First-principles data

DFT (r2SCAN) predicts that polar orthorhombic (Pca21) HfO2 with Y on 6.25% of the cation sites and compensating vacancies on 1.56% of the O sites, with the dopants filling adjacent cation planes in turn, normal to the polar phase's c axis (stress-free, Hf30Y2O63 cell, uniform polarization reversal through the tetragonal structure) (remark: not checked against measurements) has an energy barrier to polarisation reversal, ΔE_b of 70.2 meV per formula unit and an energy difference between the reversed and initial states at fixed dopant positions of 15.7 meV per formula unit.

DFT (LDA) gives polar orthorhombic (Pca21) Hf0.5Zr0.5O2 with Sn on 6.25% of the cation sites ((111) film at -2% biaxial strain, one quasi-random Hf15Zr15Sn2O64 cell, lowest unconstrained path found for polarization reversal in 32 formula units) (remark: not checked against measurements) an energy barrier to polarisation reversal, ΔE_b of 27.0 meV per formula unit.

DFT (LDA) predicts that polar Pca2₁ Hf0.5Zr0.5O2 with cation-site La and anion-site Cl fractions of 6.25% and 3.12% respectively (stress-free, one quasi-random Hf15Zr15La2O62Cl2 cell, lowest unconstrained path found for polarization reversal in 32 formula units) (remark: not checked against measurements) has an energy barrier to polarisation reversal, ΔE_b of 38.6 meV per formula unit.

DFT (LDA) predicts that HfO2 (polar orthorhombic, Pca2_1) with Mg on 3.12% of cation sites and O-site vacancies of which 1.56% of O sites are compensating and 1.56% uncompensated (stress-free, one quasi-random Hf31MgO62 cell, uniform polarization reversal through the tetragonal structure) (remark: not checked against measurements) has an energy barrier to polarisation reversal, ΔE_b of 69.1 meV per formula unit, an energy difference between the reversed and initial states at fixed dopant positions of 18.3 meV per formula unit and a ½ΔP on switching, c-axis component of 52.9 μC/cm².